At the DFT-r2SCAN level, rock-salt KBr (Fm-3m) shows a lattice constant a of 6.609 Å, a density of 2.739 g/cm³ and a mean distance to the nearest neighbour of 3.304 Å. Measurements on it find a = 6.578 Å (NaCl structure, x-ray diffraction) and a density of 2.75 g/cm³ (NaCl type, 293 K, X-ray).
At the DFT-PBE level, a two-dimensional structure of tantalum molybdenum sulfide (TaMoS4) (biaxial in-plane strain ε = +3%) shows a density of states within about 0.2 eV of the Fermi level of 0.402 states/eV per atom, an energy relative to the unstrained cell of 25.66 meV/atom and a mean in-plane stress, positive in tension of 4.151 N/m.